formula	symmetry	functional	remark	result
orthorhombic EuMn$_2$AsN	Cmcm	r2SCAN meta-GGA	the magnetic order is undecided	maximum atomic magnetic moment μ$_{max}$ 6.64 Bohr magnetons; saturation magnetic polarisation J$_s$ 1.00 T; magnitude of the spin polarization at the Fermi level 73 %; energetic preference for ferromagnetism over the lowest-lying alternative ordering -243 meV per magnetic atom
trigonal VBe$_2$C$_2$	P$\bar{3}$m1	r2SCAN meta-GGA	-	maximum atomic magnetic moment μ$_{max}$ 0.50 Bohr magnetons; saturation magnetic polarisation J$_s$ 0.00 T; magnitude of the spin polarization at the Fermi level 0.00 %; energetic preference for ferromagnetism over the lowest-lying alternative ordering -6.5 meV per magnetic atom
triclinic Ba$_4$Mn$_4$MoO$_3$(PO$_4$)(P$_2$O$_7$)$_3$	P1	r²SCAN+U	the magnetic order is undecided	maximum atomic magnetic moment μ$_{max}$ 4.22 Bohr magnetons; saturation magnetic polarisation J$_s$ 0.02 T; energetic preference for ferromagnetism over the lowest-lying alternative ordering -3 meV per magnetic atom
GeMo2O6	P42/mnm	r2SCAN meta-GGA	-	maximum atomic magnetic moment μ$_{max}$ 0.48 Bohr magnetons; saturation magnetic polarisation J$_s$ 0.00 T; magnitude of the spin polarization at the Fermi level 0.00 %; energetic preference for ferromagnetism over the lowest-lying alternative ordering -26 meV per magnetic atom
tetragonal Co$_5$GeB$_2$	I4/mcm	r2SCAN meta-GGA	the magnetic order is undecided	maximum atomic magnetic moment μ$_{max}$ 1.43 Bohr magnetons; saturation magnetic polarisation J$_s$ 0.00 T; magnitude of the spin polarization at the Fermi level 0.00 %; energetic preference for ferromagnetism over the lowest-lying alternative ordering -2 meV per magnetic atom
monoclinic Co$_3$Ir	P2/c	r2SCAN meta-GGA	-	maximum atomic magnetic moment μ$_{max}$ 2.00 Bohr magnetons; saturation magnetic polarisation J$_s$ 1.47 T; magnitude of the spin polarization at the Fermi level 49 %; energetic preference for ferromagnetism over the lowest-lying alternative ordering 29 meV per magnetic atom
VW6Tl	P4/nmm	r2SCAN meta-GGA	-	maximum atomic magnetic moment μ$_{max}$ 1.46 Bohr magnetons; saturation magnetic polarisation J$_s$ 0.00 T; magnitude of the spin polarization at the Fermi level 0.00 %; energetic preference for ferromagnetism over the lowest-lying alternative ordering -5 meV per magnetic atom
monoclinic CoNi$_3$Pt$_2$	C2/m	r2SCAN meta-GGA	-	maximum atomic magnetic moment μ$_{max}$ 2.09 Bohr magnetons; saturation magnetic polarisation J$_s$ 0.77 T; magnitude of the spin polarization at the Fermi level 55 %; energetic preference for ferromagnetism over the lowest-lying alternative ordering 22.9 meV per magnetic atom